First-principles data

amorphous Ga-Zn oxide (Ga:Zn = 1:2), Zn atom (bonded to 4 O; 2.87 Å from the defect) at interstitial H (charge +1; as a hydroxyl; nearest metals Ga at 2.4 Å, Zn at 2.4 Å, Zn at 2.5 Å, Zn at 2.9 Å and Zn at 3.0 Å)
functional: LAK on r2SCAN geometries
remark: such values missed their lab check; a learned potential made the glass; includes a lasting rearrangement of the glass
⁶⁷Zn quadrupole coupling constant (C_Q): 17.1 MHz

a-InGaZnO (In:Ga:Zn = 2:1:1), Zn atom (bonded to 4 O; 3.13 Å from the defect) at interstitial H (charge -1; as a hydroxyl; nearest metals Zn at 2.6 Å, Ga at 2.7 Å, In at 2.7 Å, In at 2.7 Å and Zn at 3.1 Å)
functional: HSE06 on r2SCAN geometries
remark: such values missed their lab check; a learned potential made the glass; it may ionize in a larger cell; metals trap two of the electrons, and in HSE06 such forms are almost never as stable as charge +1; the sign means little, as η is near 1
⁶⁷Zn quadrupole coupling constant (C_Q): -33.5 MHz

amorphous Ga-Zn oxide (Ga:Zn = 1:5), Zn atom (bonded to 4 O; 3.67 Å from the defect) (the lower in coupling of 2 such) at an O vacancy (charge +2; the missing O was bonded to 2 Ga and 1 Zn; nearest metals Ga at 1.9 Å, Zn at 2.2 Å, Zn at 3.3 Å, Zn at 3.5 Å and Zn at 3.5 Å)
functional: HSE06 on r2SCAN geometries
remark: such values missed their lab check; a learned potential made the glass; includes a lasting rearrangement of the glass
⁶⁷Zn quadrupole coupling constant (C_Q): -21.0 MHz

a-InGaZnO (In:Ga:Zn = 1:1:4), Zn atom (bonded to 4 O at 1.99 to 2.05 Å), defect-free, melt-quenched sample 6
functional: DFT-r2SCAN
remark: such values missed their lab check; a learned potential made the glass
⁶⁷Zn quadrupole coupling constant (C_Q): 34.7 MHz
asymmetry parameter η of the electric field gradient tensor: 0.26

a-InGaZnO (In:Ga:Zn = 1:3:6), Zn atom (bonded to 4 O; 2.65 Å from the defect) at interstitial H (charge +1; as a hydroxyl; nearest metals Zn at 2.3 Å, Zn at 2.4 Å, Zn at 2.5 Å, Zn at 2.6 Å and In at 2.8 Å)
functional: HSE06 on r2SCAN geometries
remark: such values missed their lab check; a learned potential made the glass; includes a lasting rearrangement of the glass
⁶⁷Zn quadrupole coupling constant (C_Q): 19.1 MHz

amorphous In-Ga-Zn oxide (In:Ga:Zn = 1:3:2), Zn atom (bonded to 4 O; 3.74 Å from the defect) at interstitial H (charge -1; as a hydroxyl; nearest metals Ga at 2.4 Å, Zn at 2.5 Å, In at 2.6 Å, Zn at 2.8 Å and Zn at 2.8 Å)
functional: LAK on r2SCAN geometries
remark: such values missed their lab check; a learned potential made the glass; metals trap two of the electrons, and in HSE06 such forms are almost never as stable as charge +1
⁶⁷Zn quadrupole coupling constant (C_Q): 50.8 MHz

amorphous Ga-Zn oxide (Ga:Zn = 1:1), Zn atom (bonded to 4 O at 1.90 to 2.15 Å), defect-free, quenched sample 3
functional: DFT-r2SCAN
remark: such values missed their lab check; a learned potential made the glass
⁶⁷Zn quadrupole coupling constant (C_Q): -28.7 MHz
asymmetry parameter η of the electric field gradient tensor: 0.88

amorphous In-Zn oxide (In:Zn = 1:5), Zn atom (bonded to 3 O at 1.84 to 1.97 Å), defect-free, quenched sample 6
functional: HSE06 on r2SCAN geometries
remark: such values missed their lab check; a learned potential made the glass
⁶⁷Zn quadrupole coupling constant (C_Q): 52.4 MHz

a-InGaZnO (In:Ga:Zn = 2:3:1), Zn atom (bonded to 4 O; 2.97 Å from the defect) at an O vacancy (charge +2; the missing O was bonded to 2 In and 1 Ga; nearest metals In at 1.7 Å, Ga at 2.1 Å, In at 2.5 Å, Ga at 2.8 Å and Zn at 3.0 Å)
functional: DFT-r2SCAN
remark: such values missed their lab check; a learned potential made the glass; includes a lasting rearrangement of the glass
⁶⁷Zn quadrupole coupling constant (C_Q): 28.1 MHz
asymmetry parameter η of the electric field gradient tensor: 0.64

a-InGaZnO (In:Ga:Zn = 5:1:3), Zn atom (bonded to 3 O and 1 H; to 4 O without the defect; 1.73 Å from the defect) at an O vacancy holding two H (charge 0; as two H on metals; the missing O was bonded to 2 In and 2 Zn; nearest metals In at 2.1 Å, Zn at 2.3 Å, In at 2.4 Å, Zn at 2.6 Å and Zn at 3.7 Å)
functional: LAK on r2SCAN geometries
remark: such values missed their lab check; a learned potential made the glass
⁶⁷Zn quadrupole coupling constant (C_Q): -36.3 MHz

a-InGaZnO (In:Ga:Zn = 2:1:2), Zn atom (bonded to 4 O; 3.86 Å from the defect) at an O vacancy with one H 2.2 Å away (charge -1; as H on metal; the missing O was bonded to 3 In and 1 Ga; the metals nearest to the vacant site are Ga at 1.6 Å, In at 2.2 Å, In at 2.5 Å, In at 2.5 Å and Ga at 3.4 Å)
functional: HSE06 on r2SCAN geometries
remark: such values missed their lab check; a learned potential made the glass; it may ionize in a larger cell; metals trap two of the electrons, and in HSE06 such forms are almost never as stable as charge +1
⁶⁷Zn quadrupole coupling constant (C_Q): 22.2 MHz

amorphous In-Zn mixed oxide with a molar In-to-Zn ratio of 1:3, Zn atom (bonded to 4 O at 1.96 to 2.04 Å) (the lower in coupling of 2 such), defect-free, melt-quenched sample 6
functional: HSE06 on r2SCAN geometries
remark: such values missed their lab check; a learned potential made the glass
⁶⁷Zn quadrupole coupling constant (C_Q): -19.4 MHz

a-InGaZnO (In:Ga:Zn = 3:1:1), Zn atom (bonded to 4 O; 3.49 Å from the defect) at interstitial H (charge -1; as H on metal; nearest metals Zn at 1.6 Å, In at 1.9 Å, In at 2.3 Å, Zn at 3.0 Å and Zn at 3.5 Å)
functional: DFT-r2SCAN
remark: such values missed their lab check; a learned potential made the glass; usually not the lowest form at this charge
⁶⁷Zn quadrupole coupling constant (C_Q): -15.7 MHz
asymmetry parameter η of the electric field gradient tensor: 0.73

a-InGaZnO (In:Ga:Zn = 2:1:3), Zn atom (bonded to 4 O at 1.94 to 2.05 Å), defect-free, melt-quenched sample 5
functional: DFT-r2SCAN
remark: such values missed their lab check; a learned potential made the glass
⁶⁷Zn quadrupole coupling constant (C_Q): -13.8 MHz
asymmetry parameter η of the electric field gradient tensor: 0.21

amorphous Ga-Zn mixed oxide with a molar Ga-to-Zn ratio of 2:1, Zn atom (bonded to 4 O; to 3 O without the defect; 3.92 Å from the defect) at interstitial H (charge +1; as a hydroxyl; nearest metals Ga at 2.4 Å, Zn at 2.5 Å, Ga at 2.6 Å, Ga at 3.0 Å and Ga at 3.1 Å)
functional: DFT-r2SCAN
remark: such values missed their lab check; a learned potential made the glass
⁶⁷Zn quadrupole coupling constant (C_Q): 14.7 MHz
asymmetry parameter η of the electric field gradient tensor: 0.53

InGaZnO4 (amorphous), Zn atom (bonded to 4 O; 3.71 Å from the defect) at an O vacancy holding one H (charge -1; as H on metal; the missing O was bonded to 3 In and 1 Zn; nearest metals In at 2.1 Å, In at 2.1 Å, In at 2.4 Å, Zn at 2.4 Å and Zn at 3.0 Å)
functional: DFT-r2SCAN
remark: such values missed their lab check; a learned potential made the glass; it may ionize in a larger cell; metals trap two of the electrons, and in HSE06 such forms are almost never as stable as charge +1
⁶⁷Zn quadrupole coupling constant (C_Q): 23.6 MHz
asymmetry parameter η of the electric field gradient tensor: 0.45

amorphous In-Zn mixed oxide with a molar In-to-Zn ratio of 1:2, Zn atom (bonded to 3 O; to 4 O without the defect; 3.34 Å from the defect) at an O vacancy (charge +2; the missing O was bonded to 4 Zn; nearest metals Zn at 2.0 Å, Zn at 2.4 Å, Zn at 2.8 Å, Zn at 2.8 Å and Zn at 3.1 Å)
functional: HSE06 on r2SCAN geometries
remark: such values missed their lab check; a learned potential made the glass; includes a lasting rearrangement of the glass
⁶⁷Zn quadrupole coupling constant (C_Q): 55.1 MHz

amorphous In-Zn mixed oxide with a molar In-to-Zn ratio of 2:1, Zn atom (bonded to 4 O; 3.93 Å from the defect) at an O vacancy holding two H (charge +2; as one H on metal and a hydroxyl; the missing O was bonded to 1 In and 2 Zn; nearest metals Zn at 1.7 Å, In at 2.1 Å, Zn at 2.5 Å, In at 3.4 Å and In at 3.5 Å)
functional: LAK on r2SCAN geometries
remark: such values missed their lab check; a learned potential made the glass; the sign means little, as η is near 1
⁶⁷Zn quadrupole coupling constant (C_Q): -12.6 MHz

a-InGaZnO (In:Ga:Zn = 4:1:1), Zn atom (bonded to 4 O at 1.94 to 2.05 Å), defect-free, melt-quenched sample 7
functional: DFT-r2SCAN
remark: such values missed their lab check; a learned potential made the glass
⁶⁷Zn quadrupole coupling constant (C_Q): 15.1 MHz
asymmetry parameter η of the electric field gradient tensor: 0.44

a-InGaZnO (In:Ga:Zn = 5:1:6), Zn atom (bonded to 4 O at 1.96 to 2.00 Å), defect-free, melt-quenched sample 6
functional: DFT-r2SCAN
remark: such values missed their lab check; a learned potential made the glass
⁶⁷Zn quadrupole coupling constant (C_Q): 15.9 MHz
asymmetry parameter η of the electric field gradient tensor: 0.36

a-InGaZnO (In:Ga:Zn = 10:1:1), Zn atom (bonded to 4 O at 1.92 to 2.02 Å), defect-free, melt-quenched sample 6
functional: HSE06 on r2SCAN geometries
remark: such values missed their lab check; a learned potential made the glass
⁶⁷Zn quadrupole coupling constant (C_Q): -18.4 MHz

a-InGaZnO (In:Ga:Zn = 3:2:1), Zn atom (bonded to 5 O at 2.02 to 2.21 Å), defect-free, melt-quenched sample 5
functional: DFT-r2SCAN
remark: such values missed their lab check; a learned potential made the glass
⁶⁷Zn quadrupole coupling constant (C_Q): 20.2 MHz
asymmetry parameter η of the electric field gradient tensor: 0.45

amorphous In-Zn mixed oxide with a molar In-to-Zn ratio of 1:1, Zn atom (bonded to 4 O; 2.61 Å from the defect) at interstitial H (charge -1; as H on metal; nearest metals In at 1.8 Å, Zn at 2.6 Å, In at 3.1 Å, Zn at 3.1 Å and Zn at 3.1 Å)
functional: DFT-r2SCAN
remark: such values missed their lab check; a learned potential made the glass; usually not the lowest form at this charge
⁶⁷Zn quadrupole coupling constant (C_Q): -23.4 MHz
asymmetry parameter η of the electric field gradient tensor: 0.68

a-InGaZnO (In:Ga:Zn = 1:2:1), Zn atom (bonded to 5 O; 3.83 Å from the defect) at interstitial H (charge -1; as H on metal; nearest metals Ga at 1.6 Å, Ga at 1.8 Å, Ga at 2.8 Å, In at 3.0 Å and Ga at 3.2 Å)
functional: LAK on r2SCAN geometries
remark: such values missed their lab check; a learned potential made the glass; usually not the lowest form at this charge
⁶⁷Zn quadrupole coupling constant (C_Q): 19.0 MHz